{"compound": "cubic zirconia", "space_group": "Fm-3m, no. 225", "method": "RPA@r2SCAN", "energy relative to the P42/nmc structure [meV/atom]": 18.88}